First-principles data

monoclinic Ba<sub>3</sub>Ge<sub>2</sub>Bi<sub>3</sub> (C2/m)
functional: r²SCAN+rVV10
states at the Fermi level: 0.40 per eV per atom

hexagonal Sn<sub>3</sub>Au<sub>7</sub>Y<sub>3</sub> (P6<sub>3</sub>/m), Sn-119 Moessbauer spectrometry
functional: r²SCAN
mean isomer shift against CaSnO3 or SnO2: 1.80 mm/s